{"compound": "trigonal NbMoS3Se", "space_group": "P3m1, no. 156", "system": "at 4.5 GPa", "method": "GFN1-xTB (tight binding)", "theoretical bandgap energy [eV]": 0.00}